| compound | functional | remark | AF thermal conductivity at 300 K [W/m·K] | thermal diffusivity D at T = 300 K [mm²/s] |
|---|---|---|---|---|
| glassy (SnO$_2$)$_{0.76}$(ZnO)$_{0.24}$ | r2SCAN+rVV10 | a learned potential made the glass; this method failed its lab check; its conductivities tend to be low | 0.814 | 0.323 |
| glassy (SiO$_2$)$_{0.876}$(P$_2$O$_5$)$_{0.067}$(La$_2$O$_3$)$_{0.056}$ | r2SCAN+rVV10 | a learned potential made the glass; this method failed its lab check; its conductivities tend to be low | 0.747 | 0.439 |
| glassy Si$_{0.5}$La$_{0.31}$Zr$_{0.19}$O$_{0.942}$N$_{0.602}$ | r2SCAN+rVV10 | a learned potential made the glass; this method failed its lab check; its conductivities tend to be low | 0.687 | 0.335 |
| amorphous Hf77Si15Zr8 oxynitride with 22% N | r2SCAN+rVV10 | a learned potential made the glass; this method failed its lab check; its conductivities tend to be low | 0.717 | 0.306 |
| glassy (In$_2$O$_3$)$_{0.905}$(SnO$_2$)$_{0.095}$ | r2SCAN+rVV10 | a learned potential made the glass; this method failed its lab check; its conductivities tend to be low | 0.811 | 0.327 |
| amorphous Al79Zr21 oxynitride with 25% N | r2SCAN+rVV10 | a learned potential made the glass; this method failed its lab check; its conductivities tend to be low | 1.26 | 0.515 |
| glassy As$_{32}$Te$_{29}$Se$_{39}$ | r2SCAN+rVV10 | a learned potential made the glass; this method failed its lab check; its conductivities tend to be low | 0.136 | 0.107 |
| glassy Hf$_{0.7}$Al$_{0.25}$Si$_{0.05}$O$_{0.75}$N$_{0.75}$ | r2SCAN+rVV10 | a learned potential made the glass; this method failed its lab check; its conductivities tend to be low | 0.757 | 0.317 |